*SiH4 → *SiH3 + *H on Mo(110) predosed with fluorine to 7.1 atoms nm⁻² (slab area 1.12 × 10⁻¹⁴ cm² per cell) was studied in RPBE//rev-vdW-DF2 (remark: the layer rearranges into a higher form than its reference, and a lower one may exist), where its energy of the transition state relative to the gas-phase reactant equals -0.76 eV.

an isolated pair of neutral Cr and Sr atoms (lowest electronic state found, head-on collision, by centre-of-mass energy) was studied in scalar-relativistic CCSD(T) (remark: not checked against measurements), where its distance of closest approach (at 3000 eV) equals 0.3959 Å.

Within rev-vdW-DF2, TiHNF_ad → TiHF_ad + N_ad on TiN(100) (mixed N and Ti termination) (remark: this method missed its lab check) is found to have an activation barrier from the adsorbed reactant of 2.94 eV.

CHCHCHCHCH adsorbed on Si-terminated C49-TiSi2(021) (axes a < c < b) was studied in optB88-vdW//rev-vdW-DF2 (remark: the same calculation in rev-vdW-DF2 missed its lab check), where its formation energy (against CH4(g) and H2(g)) equals 5.11 eV.

Within optB88-vdW//r2SCAN+rVV10, the reaction O-H* + HfCp(NMe2)3 → O-Hf(C5H5)(NMe2)2* + HNMe2 (HfCp(NMe2)3 = (cyclopentadienyl)tris(dimethylamido)hafnium) at a full inhibitor layer of butylamine (bound by BuNH2 + OH* → C4H10N* + H2O; 4.2 per nm²), less one molecule per cell, on OH-terminated amorphous HfO2 (6.7 OH nm⁻²) (1.19 nm² of surface per supercell) (remark: not checked against measurements; a surface atom is drawn up, over an unknown barrier; one patch of a glass that a learned potential made) is found to have a reaction energy (from the separated reactants to the adsorbed products) of -0.47 eV.

An O atom (bonded to 2 In, 1 Ga and 1 Zn; 3.33 Å from the defect) at an O vacancy (charge +2; the missing O was bonded to 2 In and 1 Ga; nearest metals In at 2.2 Å, Ga at 2.3 Å, In at 2.6 Å, In at 3.0 Å and Ga at 3.4 Å) in amorphous multicomponent oxide with In, Ga and Zn cations in a mole ratio of 3:2:1 was studied in HSE06 on r2SCAN geometries (remark: such values missed their lab check; a learned potential made the glass), where its quadrupole coupling C_Q of ¹⁷O equals 2.11 MHz.

the sublimation 1/2 Zn2(C7H12NS2)4(s) → ZnC14H24N2S4(g) (C7H12NS2 has SMILES S=C([S-])N1CCCCCC1) (molecular crystal, space group P21/c, 2 formula units per primitive cell) was studied in PBE0-D4//rev-vdW-DF2 (remark: the same calculation in rev-vdW-DF2 missed its lab check on differences between like compounds), where its static sublimation energy (no vibrations) equals 167.2 kJ/mol and its sublimation enthalpy at 298 K (estimated as the static energy minus 2RT) equals 162.2 kJ/mol.

gaseous PtOF2 (name: difluorooxoplatinum) was studied in ωB97M-V//ωB97X-D3(BJ) (remark: the singlet is spin-contaminated, so the true gap is probably about twice this), where its electronic energy of the singlet relative to the triplet equals 0.15 eV.

Within LAK, LaRu4P12 (Im-3, #204) (geometry optimized at the r²SCAN level) is found to have a mean Fermi velocity of 2.55 ×10⁵ m/s.

Within B2GP-PLYP-D3(BJ)//ωB97X-D3(BJ), the gas-phase electron-impact dissociative ionization SnCl3(OSiH3) + e⁻ → Cl⁺ + SnCl2(OSiH3) + 2e⁻ (remark: not checked against measurements) is found to have a thermochemical threshold energy at 0 K of 16.43 eV.

Within HSE06 on r2SCAN geometries, cubic SiC (3C, F-43m) with 6.25% of the silicon atoms replaced by tellurium (3.0×10²¹ cm⁻³) (neutral dopants in a periodic supercell, undoped r2SCAN lattice parameters, without SOC) (remark: this method missed its lab check; the Fermi level is uncertain) is found to have a Fermi level above the valence band edge of 3.365 eV.

TiOsSi (Ima2, #46) (r2SCAN-optimized geometry with lattice parameters c < a < b) was studied in PBEsol + Boltzmann transport with a constant mean free path (remark: not checked against measurements), where its transverse orbital magnetoresistance Δρ/ρ (averaged over three axes, with field times mean free path at 100 T nm) equals 1.9 %, its transverse orbital magnetoresistance Δρ/ρ (averaged over three axes, with field times mean free path at 1000 T nm) equals 52 %, its longitudinal orbital magnetoresistance Δρ/ρ (averaged over three axes, with field times mean free path at 100 T nm) equals 0.67 % and its longitudinal orbital magnetoresistance Δρ/ρ (averaged over three axes, with field times mean free path at 1000 T nm) equals 14 %.

the gas-phase protolysis Ir(acac)(CO)2 + HCOOH → Ir(HCOO)(CO)2 + Hacac (Hacac: acetylacetone (enol), acac: acetylacetonate) was studied in transition-state theory with Eckart tunneling on ωB97M-V//ωB97X-D3(BJ) (remark: this method missed its lab check on rates; a lower saddle may exist), where its log10 of the rate constant in cm³ molecule⁻¹ s⁻¹ (100 °C, high-pressure limit) equals -18.9, its log10 of the rate constant in cm³ molecule⁻¹ s⁻¹ (200 °C, high-pressure limit) equals -18.0, its log10 of the rate constant in cm³ molecule⁻¹ s⁻¹ (300 °C, high-pressure limit) equals -17.3 and its log10 of the rate constant in cm³ molecule⁻¹ s⁻¹ (400 °C, high-pressure limit) equals -16.9.

Within RPBE//r2SCAN+rVV10, the etch step *RuF3 + *F → RuF4(g) (the Ru is an adatom, and takes F from the terrace) on Ru(0001) whose terrace holds 4.0 F atoms per nm² (periodic surface cell, 1.01 nm² in area) (remark: not checked against measurements; a higher saddle may lie on the way; the open-shell product is less sure) is found to have an overall barrier (largest rise from any state to a later one, desorption included) of 2.79 eV.

S on the O site (S(O)) in tetragonal GeO2 (charge state 0, defect concentration 1×10²⁰ cm⁻³, orientational average) was studied in PBEsol (partly with r2SCAN force constants) + T-matrix and Boltzmann transport (remark: the same calculation in r2SCAN missed its lab check), where its reduction of the lattice thermal conductivity at 300 K equals 20 % and its added thermal resistivity at 300 K equals 5.4 m K/kW.

Within r2SCAN, silicon in place of an tungsten atom in amorphous WSi2 (sample mean, one value per site) (remark: not checked against measurements; a learned potential made the glass; the glass settled further at some sites; sites were chosen for an easy hop of the host's atom) is found to have a barrier to hop into a neighbouring W vacancy of 0.96 eV.

Within r2SCAN, host Hf-O bond close to the interface of an amorphous HfO2 film on amorphous InGa3Zn2O8 (3.0 Å into the amorphous HfO2 from interface 1, total charge 0, reaction: among the atoms of Hf-O + HF, a step that breaks O-Hf, O-H, O-Hf, O-Hf, Hf-O, Hf-O and Hf-F and forms Zn-O, O-Hf, O-Hf, O-Hf, O-Hf, O-Hf, O-H, Hf-F, Hf-O, Hf-F and Hf-O) (remark: one path at one site in one model; may include a change elsewhere in the stack; not checked against measurements) is found to have an energy of the initial state relative to the neutral site alone and HF in the gas of -0.84 eV and an energy of the final state relative to the neutral site alone and HF in the gas of -0.78 eV.

the reaction Rh(cod)(Cp)* + O* → Rh(Cp)* + cyclo[CH(O)CH2CH2CHCHCH2CH2CH]* on Rh(111) (cod: 1,5-cyclooctadiene) was studied in harmonic transition-state theory on r2SCAN+rVV10//rev-vdW-DF2 (remark: the same calculation in rev-vdW-DF2 missed its lab check on barriers; the path may rise further; only an estimate, as no saddle converged; the slab's lower magnetic state isn't used), where its log10 of the forward rate constant in s⁻¹ (200 °C, per site at unit coverages) equals 0.9, its log10 of the forward rate constant in s⁻¹ (300 °C, per site at unit coverages) equals 2.9, its log10 of the forward rate constant in s⁻¹ (400 °C, per site at unit coverages) equals 4.3 and its log10 of the backward rate constant in s⁻¹ (300 °C, per site at unit coverages) equals -3.7.

the gas-phase dissociative ionization e⁻ + InCl2 → InCl + Cl⁺ + 2 e⁻ was studied in PBE0-D3(BJ)//ωB97X-D3(BJ) (remark: not checked against measurements), where its thermochemical threshold energy at 0 K equals 14.90 eV.

Hf(NMe2)4 adsorbed on bare Ir(111) (coverage 0.98 per nm², intact) was studied in rev-vdW-DF2 (remark: the same calculation in r2SCAN+rVV10 missed its lab check), where its adsorption energy (negative if bound) equals -3.41 eV.

Within HSE06, TaPt3 (Pmmn, #59) (r2SCAN-relaxed structure, a < c < b) is found to have a ballistic conductance per area (across the (111) plane) of 0.442 ×10¹⁵ S/m².

An O atom (bonded to 1 Ga and 3 Zn at 1.82 to 2.46 Å) in amorphous In-Ga-Zn oxide (In:Ga:Zn = 4:2:3) (defect-free, quenched sample 5) was studied in r2SCAN with semicore states (remark: such values missed their lab check; a learned potential made the glass), where its quadrupole coupling C_Q of ¹⁷O equals -3.90 MHz.

Within r2SCAN, SiC (polytype 4H, P63mc) with 3.8×10²⁰ cm⁻³ of P impurities at 0.781% occupancy of the C sublattice (periodic array of neutral dopants, site beside 4 Si (quasi-cubic), at the undoped r2SCAN lattice, site symmetry 3m) (remark: the same calculation in HSE06 missed its lab check; another form is close in energy, and other methods may prefer it) is found to have a change from spin-orbit coupling in the optical effective mass (undoped host with as many electrons in rigid bands) of 0.0 %.

one Ca atom on free-standing monolayer 1H-MoS2 with a vacancy of one Mo and all its six S neighbours (at the transition state for passing through) was studied in r2SCAN+rVV10, where its distance from the sheet's mid-plane equals 0.00 Å, its Bader charge of Ca equals 1.34 e, its Hirshfeld moment of Ca equals 0.12 μB, its net spin moment equals 2 μB, its shortest Ca-Mo distance equals 3.12 Å and its deformation energy of the sheet equals 0.08 eV.